Simulation summary

crystal & symmetry & functional & resistivity at 300 K [μΩ cm] \\
\hline
KBi$_{2}$ & Fd-3m & GGA-PBEsol & 26.9 \\
La$_{2}$PtSi$_{3}$ & P6/mmm & r²SCAN & 75.5 \\